Simulation summary

[r²SCAN] monoclinic Pd2As2O7 [C2/c, no. 15]: ⟨V_Bader⟩(Pd) = 17.4 Å^3, ⟨V_Bader⟩(As) = 7.6 Å^3, ⟨V_Bader⟩(O) = 14.1 Å^3
[r²SCAN] orthorhombic MnPd8Bi2 [Immm, no. 71]: ⟨V_Bader⟩(Mn) = 11.1 Å^3, ⟨V_Bader⟩(Pd) = 17.2 Å^3, ⟨V_Bader⟩(Bi) = 20.7 Å^3
[r²SCAN+U] orthorhombic calcium manganite [Cmcm, no. 63]: ⟨V_Bader⟩(Ca) = 10.5 Å^3, ⟨V_Bader⟩(Mn) = 6.8 Å^3, ⟨V_Bader⟩(O) = 11.4 Å^3
[r²SCAN+rVV10] monoclinic RbCrP2SeS6 [C2, no. 5]: ⟨V_Bader⟩(Rb) = 28.2 Å^3, ⟨V_Bader⟩(Cr) = 9.9 Å^3, ⟨V_Bader⟩(P) = 11.0 Å^3, ⟨V_Bader⟩(Se) = 28.9 Å^3, ⟨V_Bader⟩(S) = 29.5 Å^3